First-principles data

cubic Cu3Mo [Fm-3m, #225] by LDA+SOC => density of states within about 0.2 eV of the Fermi level 0.777 states/eV per atom
rhombohedral Ni2PtSi4 [R-3m, #166], at a pressure of 3 GPa by DFT-LDA => density of states within about 0.2 eV of the Fermi level 0.267 states/eV per atom